Calculated properties

[DFT (r2SCAN)] rock-salt MgO, platinum replacing magnesium (Pt_Mg) (remark: the spin is unsure): local magnetic moment on the Pt atom in charge state 0, within its PAW sphere = 1.32 Bohr magnetons, local magnetic moment on the Pt atom in charge state -1, within its PAW sphere = 0.74 Bohr magnetons
[DFT (r2SCAN)] alpha-Si3N4, platinum at an interstitial site (Pt_i) (remark: the spin is unsure; a lower state may be missing): local magnetic moment on the Pt atom in charge state +1, within its PAW sphere = 0.67 Bohr magnetons, local magnetic moment on the Pt atom in charge state -1, within its PAW sphere = 0.44 Bohr magnetons